First-principles data

formula; symmetry; method; remark; result
VAu3; P63/mmc; DFT-r2SCAN; not the ground state; "mass per unit volume 15.61 g/cm³; mean NN distance 2.856 angstrom; lattice parameter along the a axis 5.776 angstrom; lattice constant c 4.725 angstrom; mean distance between the gold site and the 12 closest atoms 2.892 angstrom"
NbRh2; P63/mmc; DFT-r2SCAN; -; "mass per unit volume 10.70 g/cm³; mean NN distance 2.627 angstrom; lattice parameter along the a axis 5.095 angstrom; lattice constant c 8.250 angstrom; mean distance between the rhodium site and the 6 closest atoms 2.549 angstrom"